Simulation summary

formula & space group & theory & result \\
\hline
C$_6$H$_{10}$Cl$_4$CuN$_8$ & P2$_1$/c & r2SCAN+rVV10 & local magnetic moment on Cu 0.62 Bohr magnetons \\
Ca$_2$BiNiO$_6$ & P2$_1$/m & r2SCAN+U & local magnetic moment on Ni 1.30 Bohr magnetons \\